Compound & Symmetry & System & Functional & Remark & ⁹¹Zr anisotropic hyperfine coupling constant b (A∥ = a + 2b) [MHz] \\
\hline
ordered Hf₀.₅Zr₀.₅O₂ & Pc & La–W defect pair (La_Zr–W_Hf), polar orthorhombic phase, Hf and Zr in alternate (001) planes, charge -1, spin 1, about C1 symmetry, nucleus: Zr with 7 O at 2.04 to 2.25 Å, 3.43 Å from the atom with the most spin & r2SCAN on HSE06 geometries & hardly checked against measurements for such a metal; the isotropic part lacks core polarization; in a test radical the isotropic part was over 25% off the all-electron value & -0.28 \\